Calculated properties

| formula | symmetry | functional | result |
|---|---|---|---|
| manganese(III) arsenate (MnAsO₄) | Cc, #9 | HSE06 | theoretical minimum direct energy gap 2.92 eV |
| Am1 O5 Si1 V1 | P-1, #2 | r2SCAN+U | first-neighbor distance r(Si–O) 1.63 Å; first-neighbor distance r(V–O) 1.87 Å; first-neighbor distance r(Am–O) 2.24 Å |
| Cs1 I6 In2 Pu1 | P1, #1 | r2SCAN+U | average Bader charge of Cs 0.85 e; average Bader charge of In 0.66 e; average Bader charge of Pu 1.80 e; average Bader charge of I -0.66 e |
| C8H12NO5PS2 | P21/m | r2SCAN+rVV10 | average Bader charge of C 0.14 e; average Bader charge of H 0.14 e; average Bader charge of P 3.40 e; average Bader charge of O -1.39 e; average Bader charge of N -1.41 e; average Bader charge of S 1.06 e |